Ni (nickel) by GGA-PBEsol → magnetic moment 0.67 μB per atom; vs measured: saturation moment per atom 0.604 μB (fcc, 0 K)